formula; system; functional; remark; infrared intensity (per cell, field normal to the surface) [km/mol]
H/Si(111) (H-capped everywhere but the reacting site); band of the Si-H stretch of SiH bonded to three Si (one mode per cell) at the reacting site after the step Si2H6(g) → Si2H5* + H* (at two neighbouring top atoms (bare Si and bare Si)), 1.2 nm² per periodic cell; DFT (PBEsol); "not checked against measurements; the product may have lower forms"; 6.9